r2SCAN ΔSCF on HSE06 geometries gives a Si atom (bonded to 3 C at 1.88 Å and 1 Si at 2.15 Å; bonded to the added Si; 6.8 Å into the 4H-SiC from the interface) at Si on C's site (charge 0; 6.8 Å into the 4H-SiC from the interface) in a stack of SiO<sub>2</sub>-covered 4H-SiC(11-20) (remark: atoms' shifts narrowly missed their lab check; one small model of the interface; the frozen core made Si's shifts 12% too large in test molecules) an E<sub>B</sub>(Si 2p) − ⟨E<sub>B</sub>⟩(Si 2p inside defect-free 4H-SiC) of -0.70 eV.